DFT results

MgSc3Ni2(110) surface [P4/mmm], 4.4 Å thick film by HSE → theoretical band gap 0.0 eV